Calculated properties

Crystal; Space group; System; Functional; Result
Ta3NbRh4In2; Amm2; +0.8% biaxial strain in the (010) plane; PBEsol; lowest ω_opt(Γ) (< 0 if imaginary) 71.52 cm^-1
AlPdCaSi2; I-4m2; -; MACE-MPA-0 (machine-learned potential); lowest ω_opt(Γ) (< 0 if imaginary) 68.50 cm^-1
GaAuSiSe4; I-4; -; PBEsol; lowest ω_opt(Γ) (< 0 if imaginary) 33.30 cm^-1
Tl4HgCd3Cl4; I-42m; +2.4% biaxial strain parallel to (001); PBEsol; lowest ω_opt(Γ) (< 0 if imaginary) 12.62 cm^-1
RbNaTeCl6; P312; -3.6% uniaxial strain along [1-100]; PBEsol; "lowest ω_opt(Γ) (< 0 if imaginary) 18.04 cm^-1; average electronic part of the relative permittivity 2.903; orientationally averaged refractive index in the long-wavelength limit 1.704"
VTl3O4; Imm2; uniaxial strain ε = -0.75% along [100]; r²SCAN; "lowest ω_opt(Γ) (< 0 if imaginary) 25.15 cm^-1; average electronic part of the relative permittivity 5.205; orientationally averaged refractive index in the long-wavelength limit 2.281"
HgPdTi4; P4/mmm; -; HSE06; lowest ω_opt(Γ) (< 0 if imaginary) 80.29 cm^-1
Zn3As2O8; P-1; -; r²SCAN; lowest ω_opt(Γ) (< 0 if imaginary) 17.93 cm^-1
AlNi7; I4/mmm; +1.5% biaxial strain parallel to (100); EAM (force field); lowest ω_opt(Γ) (< 0 if imaginary) 150.2 cm^-1
Zr3Rh2NiGa3; P-62m; -; PBEsol; lowest ω_opt(Γ) (< 0 if imaginary) 113.2 cm^-1
SnCd3S4; I-42m; -; PBEsol; "lowest ω_opt(Γ) (< 0 if imaginary) 41.15 cm^-1; average electronic part of the relative permittivity 7.082; orientationally averaged refractive index in the long-wavelength limit 2.661"
B3 ZnO; -; uniaxial strain ε = -0.8% along [110]; PBEsol; lowest ω_opt(Γ) (< 0 if imaginary) 384.8 cm^-1
Hg2Zn3CdS5Se; Cm; -; HSE06; lowest ω_opt(Γ) (< 0 if imaginary) 22.60 cm^-1
AlGaB3N5; R3m; external pressure of 5 GPa; PBEsol; "lowest ω_opt(Γ) (< 0 if imaginary) 122.9 cm^-1; directionally averaged lattice thermal conductivity κ_L at 300 K 66.64 W/(m·K); κ_L (⊥ c, 300 K) 87.94 W/(m·K); isotopically pure lattice thermal conductivity κ_pure at 300 K, averaged over x, y and z 71.18 W/(m·K)"
KYSe2; R-3m; -; r²SCAN; lowest ω_opt(Γ) (< 0 if imaginary) 102.5 cm^-1
Hf5Si; R32; -; HSE12s; lowest ω_opt(Γ) (< 0 if imaginary) 30.04 cm^-1
Zr2GeC; R3m; -; MACE-MPA-0 (machine-learned potential); lowest ω_opt(Γ) (< 0 if imaginary) 95.48 cm^-1
Y2SSe2; R-3m; -; HSE06+D3; lowest ω_opt(Γ) (< 0 if imaginary) 54.39 cm^-1
ScLaSbTe; R3m; -; PBEsol; "lowest ω_opt(Γ) (< 0 if imaginary) 114.2 cm^-1; ρ_ph(300 K) in the ab plane 23.08 μΩ-cm; c-axis electron-phonon resistivity at 300 K 19.96 μΩ-cm; electron-phonon coupling constant λ 0.236; conduction-electron mean free path at 300 K 9.131 nm"
Ga4P2AsSb; P3m1; -; PET-OMat-S (machine-learned potential); lowest ω_opt(Γ) (< 0 if imaginary) 37.61 cm^-1
ReRh2; Cmcm; -; SevenNet-0 (machine-learned potential); lowest ω_opt(Γ) (< 0 if imaginary) 34.26 cm^-1
AlInCu2SSe3; P1; -; HSE06; lowest ω_opt(Γ) (< 0 if imaginary) 61.40 cm^-1
InGa2NSb2; Imm2; -; PET-MAD-S 1.6 (machine-learned potential); lowest ω_opt(Γ) (< 0 if imaginary) 60.75 cm^-1
NiAu2Zn; Fm-3m; -; optB88-vdW; lowest ω_opt(Γ) (< 0 if imaginary) 114.1 cm^-1
B2Ga2Al3As7; R3m; -; PET-OMat-S (machine-learned potential); lowest ω_opt(Γ) (< 0 if imaginary) 38.40 cm^-1
kesterite ZnAg2SiS4; -; -; HSE06; lowest ω_opt(Γ) (< 0 if imaginary) 37.81 cm^-1
Ta2ZrWC3; R3m; -; PBEsol; lowest ω_opt(Γ) (< 0 if imaginary) 61.34 cm^-1
TaPO5; P4/nmm; at 10 GPa; r²SCAN; "lowest ω_opt(Γ) (< 0 if imaginary) -119.3 cm^-1; average electronic part of the relative permittivity 3.818; orientationally averaged refractive index in the long-wavelength limit 1.954; birefringence Δn (n_e − n_o) 0.091"
In2SbSe; P4/mmm; -; PBEsol; lowest ω_opt(Γ) (< 0 if imaginary) 20.54 cm^-1
PtS2Cl6; P-1; at 8 GPa; optB88-vdW; lowest ω_opt(Γ) (< 0 if imaginary) 73.15 cm^-1
NiIrZrMg; F-43m; -; LDA; lowest ω_opt(Γ) (< 0 if imaginary) 148.4 cm^-1
BaHSCl; P63mc; -; r2SCAN+D3(BJ)-ATM; "lowest ω_opt(Γ) (< 0 if imaginary) 47.40 cm^-1; average electronic part of the relative permittivity 3.192; orientationally averaged refractive index in the long-wavelength limit 1.787; birefringence Δn (n_e − n_o) -0.064"